Computed values

| formula | space group | case | functional | remark | result |
|---|---|---|---|---|---|
| Ti2NbVO8 | Pmmm, No. 47 | - | DFT-LDA | - | DOS within ~0.4 eV of E_F 0.427 states/eV per atom; spin polarization P close to the Fermi level 54.83 %; largest local magnetic moment (spin contribution) 1.130 μ_B |
| Li8VO6 | R-3, No. 148 | +0.75% biaxial strain in the (0001) plane | CHGNet 0.3.0 (machine-learned potential) | - | strain energy 0.492 meV/atom; mean in-plane stress (negative in compression) 1.264 GPa |
| ordered In0.25Ga0.75Se0.25S0.75 | P3m1, No. 156 | -0.8% biaxial strain in the (0001) plane | optB88-vdW | - | calculated energy band gap 1.0 eV |
| antifluorite magnesium germanide | - | on the lattice of Mg2Si | MACE-MPA-0 (machine-learned potential) | without LO-TO splitting | ω_max(Γ) 239 1/cm |
| Sc2InN3 | Immm, No. 71 | - | GGA-PBE | - | static dielectric constant κ 50 |
| Ag2Nb2O3Se3 | R3, No. 146 | - | GGA-PBE | - | DOS within ~0.2 eV of E_F 0.520 states/eV per atom |
| ordered CuIn0.5Al0.5O2 | C2/m, No. 12 | - | GGA-PBEsol | - | bulk modulus K 154 GPa |
| Co3NiSi4 | R3, No. 146 | -4.5% uniaxial strain along [1-100] | MACE-MPA-0 (machine-learned potential) | - | strain energy 21.82 meV/atom; tension-positive uniaxial stress -14.39 GPa |